DFT results

- GaAs, +1.2% uniaxial deformation along [111]: N12-SX calculated band gap 1.3 eV; vs measured: unstrained GaAs (zincblende, F-43m): band gap = 1.42 eV (298 K)
- HfZrTiTe6 (P3m1): r2SCAN+rVV10 calculated band gap 0.0 eV
- SnAgGe (F-43m), at the lattice parameters of SnPtGe: SOGGA calculated band gap 0.0 eV
- SrCuTeF (P4/nmm): r2SCANh calculated band gap 2.5 eV
- Ti3Te2 (I4/mmm): optB88-vdW calculated band gap 0.0 eV
- Ca3MgTe4 (Pm-3m): B1WC calculated band gap 1.1 eV
- Mo6AlGe (Pm-3): HSE06 calculated band gap 0.0 eV
- ordered In0.5Ga0.5S (P2_1/m), +0.8% (010) biaxial strain: HSE06 calculated band gap 1.6 eV